Calculated properties

Q: What does r²SCAN+DMFT at 600 K with U = 7.5 eV, paramagnetic give for monoclinic vanadium trioxide in C2/c, no. 15 (u: 7.5, double counting: following, kelvin: 600)?
A: The paramagnet's largest lasting local moment along one axis by DMFT is 1.92 μB and the largest instantaneous local moment along one axis by DMFT is 2.13 μB.

Q: What does r²SCAN+DMFT at 600 K with a fixed double counting, paramagnetic give for monoclinic Mo₆NiTe₆ in C2/m, no. 12 (double counting: fixed, bands: r2scan, kelvin: 600)?
A: The paramagnet's largest lasting local moment along one axis by DMFT is 0.72 μB.

Q: What does r²SCAN+DMFT at 600 K, paramagnetic give for orthorhombic CrBa₂S₄ in Pnma, no. 62 (double counting: following, bands: r2scan, kelvin: 600)?
A: The paramagnet's largest lasting local moment along one axis by DMFT is 1.94 μB.

Task: estimate the r²SCAN+DMFT at 600 K, paramagnetic result for trigonal Be₂VP₂O₈ in P3̄, no. 147 (double counting: following, bands: r2scan, kelvin: 600).
Answer: paramagnet's largest lasting local moment along one axis by DMFT 3.00 μB and largest instantaneous local moment along one axis by DMFT 3.03 μB

Task: estimate the PBEsol+DMFT at 600 K, paramagnetic result for CdMn3Ti2O8 in Imm2 (double counting: following, kelvin: 600).
Answer: paramagnet's largest lasting local moment along one axis by DMFT 4.83 μB and largest instantaneous local moment along one axis by DMFT 4.85 μB

Task: estimate the r²SCAN+DMFT at 600 K with a fixed double counting, paramagnetic result for NbP2Se6 in P1 (double counting: fixed, bands: r2scan, kelvin: 600).
Answer: paramagnet's largest lasting local moment along one axis by DMFT 0.88 μB and largest instantaneous local moment along one axis by DMFT 1.72 μB

Q: What does r²SCAN+DMFT at 600 K, paramagnetic give for tetragonal Mo₂NiO₆ in P4₂/mnm, no. 136 (double counting: following, bands: r2scan, kelvin: 600)?
A: The paramagnet's largest lasting local moment along one axis by DMFT is 1.82 μB and the largest instantaneous local moment along one axis by DMFT is 1.88 μB.

Q: What does r²SCAN+DMFT at 600 K, paramagnetic give for triclinic copper(II) stannate in P1̄, no. 2 (double counting: following, bands: r2scan, kelvin: 600)?
A: The paramagnet's largest lasting local moment along one axis by DMFT is 0.88 μB and the largest instantaneous local moment along one axis by DMFT is 0.95 μB.